Compound & Symmetry & Method & Hull distance [meV per atom] & ρ [g/cm3] \\
\hline
K$_{3}$Sr$_{2}$NpO$_{6}$ & C2/m, #12 & r2SCAN+U & 0.0 & 4.94 \\